CsCl-type RuSi in Pm-3m, +2.25% shear strain between [110] and [001] / r2SCAN (remark: without LO-TO splitting) / ω_max(Γ) 264 cm^-1